## amorphous SiO2 with 4.1 OH per nm², band of the Si-O stretch of O bonded to Hf and Si (the lower in wavenumber of 2 such; one mode per cell) at the reacting site after the step O-H* + O-Hf(C5H5)(NMe2)2* → (O)2Hf(C5H5)(NMe2)* + HNMe2 (earlier: HfCp(NMe2)3 binds at O-H and loses NMe2 as HNMe2), 1.5 nm² cell
rev-vdW-DF2 results
remark: such values missed their lab check in r2SCAN+rVV10; one small patch, and a learned potential made the glass; the product may have lower forms
harmonic wavenumber: 895 cm⁻¹

## bare beta-Si₃N₄ (0001), band of the symmetric Si-N stretch of N bonded to Hf and two Si (mixed with the skeletal bend at Si bonded to Cl, Hf and three N; one mode per cell) at the reacting site after the step HfCl4 → HfCl3* + Cl*, computational cell 1.5 nm² in area
HSE06-D3(BJ) results
remark: such values missed their lab check in r2SCAN+rVV10; the product may have lower forms; less sure, as it couples to atoms that were held
harmonic wavenumber: 828 cm⁻¹

## otherwise H-terminated Si(110), band of the Si-Cl stretch of Cl bonded to Si (mixed with the motion of the slab's own bonds; one mode per cell) at the reacting site before the step Cl* + H* → HCl(g) (at two bonded surface atoms (Si-Cl and Si-H)), computational cell 1.3 nm² in area
r²SCAN+rVV10 results
harmonic wavenumber: 509 cm⁻¹
ν̃_harm with H replaced by ²H: 524 cm⁻¹

## α-alumina (space group R-3c, rhombohedral), pair made of O-site C and Al-site Ca (C_O–Ca_Al), charge +1, C1 symmetry, local vibrational mode: the highest of 2
RPBE at r²SCAN's lattice results
remark: its lab check passed, but had no case like this
harmonic wavenumber for a supercell of 80 lattice sites with single-k-point sampling: 963 cm⁻¹

## hydroxylated monoclinic HfO2(-111), with 2.3 terminal OH and 2.3 bridging OH per nm², band of the bend of OH bonded to two Hf (the 3rd highest in wavenumber of 5 such; one mode per cell) at the reacting site after the step (O)2HfCl2* + H2O → (O)2HfCl(OH)* + HCl (earlier: HfCl4 binds at O-H and loses Cl as HCl, then the grafted group loses Cl as HCl to another O-H), 1.3 nm² cell
rev-vdW-DF2 results
remark: such values missed their lab check in r2SCAN+rVV10; the product may have lower forms
harmonic wavenumber: 766 cm⁻¹

## wurtzite gallium nitride (space group P6₃mc, hexagonal), pair made of N-site O and a Ga vacancy (O_N–V_Ga), charge -2, Cs symmetry, local vibrational mode: the only one, in a phonon gap
r2SCAN meta-GGA results
remark: its lab check passed, but had no case like this
harmonic wavenumber: 357 cm⁻¹